Computed values

Compound, Symmetry, Theory, Net magnetic moment [μB/atom]
CsZnCoF6, "Imma, orthorhombic", r2SCAN+U, 0.0